Computed values

Calculations on a sheet of Zn2PI (two layers, turned 180°, I over P) with PBE+D3(BJ) yield a bilayer binding energy of 0.228 J/m^2.
With PET-OMat-S+D3(BJ) (machine-learned potential), we obtain for a sheet of InGaSSe (two layers, parallel, Se over S) a bilayer binding energy of 0.189 J/m^2.
Calculations on a sheet of GaS (two layers, parallel, S over S) with PBE+D3(BJ) yield a bilayer binding energy of 0.195 J/m^2.
Calculations on an atomically thin sheet of Sb₂SeTe₂ (bilayer, 180° twist, Se on top of Te) with PBE+D3(BJ) yield a bilayer binding energy of 0.236 J/m^2.
Calculations on an atomically thin sheet of tungsten diselenide (bilayer, 180° twist, Se above a hollow site) with rev-vdW-DF2 yield a bilayer binding energy of 0.303 J/m^2.
With PBE+D3(BJ), we obtain for a sheet of InGaSeTe (two layers, parallel, Se over Te) a bilayer binding energy of 0.192 J/m^2.
Calculations on an atomically thin sheet of AsSbSe₂Te (bilayer, 0° twist, Se atop As) with PBE+D3(BJ) yield a bilayer binding energy of 0.368 J/m^2.
Calculations on an atomically thin sheet of Sb₂Se₂Te (bilayer, 0° twist, Se atop Te) with LDA yield a bilayer binding energy of 0.317 J/m^2.
With LDA, we obtain for a sheet of GeSe (two layers, turned 180°, Ge over a hollow) a bilayer binding energy of 0.216 J/m^2.
Calculations on a sheet of InS (two layers, turned 180°, S over In) with SevenNet-0+D3(BJ) (machine-learned potential) yield a bilayer binding energy of 0.296 J/m^2.
With rev-vdW-DF2, we obtain for an atomically thin sheet of bismuth(III) sulfide (bilayer, 0° twist, S atop Bi) a bilayer binding energy of 0.264 J/m^2.
Calculations on an atomically thin sheet of ZrSSe (bilayer, 180° twist, S on top of S) with PBE+D3(BJ) yield a bilayer binding energy of 0.376 J/m^2.
Calculations on an atomically thin sheet of InGaS₂ (bilayer, 180° twist, S on top of S) with PBE+D3 yield a bilayer binding energy of 0.179 J/m^2.
With PET-OMAD-S+D3(BJ) (machine-learned potential), we obtain for an atomically thin sheet of ScBiSe₂Te (bilayer, 0° twist, Te atop Se) a bilayer binding energy of 0.451 J/m^2.
With PBE+D3(BJ), we obtain for an atomically thin sheet of gallium(II) selenide (bilayer, 0° twist, Se atop Ga) a bilayer binding energy of 0.294 J/m^2.
Calculations on an atomically thin sheet of hafnium disulphide (bilayer, 180° twist, S on top of S) with PBE+D3(BJ) yield a bilayer binding energy of 0.263 J/m^2.
Calculations on an atomically thin sheet of indium monoselenide (bilayer, 180° twist, Se on top of Se) with rev-vdW-DF2 yield a bilayer binding energy of 0.163 J/m^2.
With LDA, we obtain for an atomically thin sheet of zirconium(IV) sulfide (2L, θ = 180°, S aligned over a deeper S atom) a bilayer binding energy of 0.177 J/m^2.
Calculations on an atomically thin sheet of Ga₂SeS (bilayer, 180° twist, S above a hollow site) with PBE+D3(BJ) yield a bilayer binding energy of 0.291 J/m^2.
With PBE+D3(BJ), we obtain for an atomically thin sheet of cadmium(II) fluoride (two monolayers in the same orientation, fluorine above fluorine) a bilayer binding energy of 0.105 J/m^2.
With PBE+D3(BJ), we obtain for an atomically thin sheet of platinum diselenide (2L, θ = 180°, Se aligned over a deeper Se atom) a bilayer binding energy of 0.514 J/m^2.
Calculations on an atomically thin sheet of bismuth(III) telluride (bilayer, 0° twist, Te atop Bi) with PBE+D3(BJ) yield a bilayer binding energy of 0.373 J/m^2.
Calculations on an atomically thin sheet of In₂SeS (bilayer, 0° twist, Se at the hollow site) with PET-OMAD-S+D3(BJ) (machine-learned potential) yield a bilayer binding energy of 0.466 J/m^2.
Calculations on an atomically thin sheet of Zn₂AsBr (bilayer, 180° twist, Br on top of Br) with PET-OMAD-S+D3(BJ) (machine-learned potential) yield a bilayer binding energy of 0.371 J/m^2.